First-principles data

crystal	method	remark	energy of the substitutional N above the most stable state of N there [eV]	energy of the interstitial N above the most stable state of N there [eV]
diffusion of nitrogen atoms along the Σ9 coincidence-site-lattice symmetric tilt boundary (221)[1-10] in fcc copper	DFT (PBEsol)	the same calculation in r2SCAN missed its lab check	0.46	0.00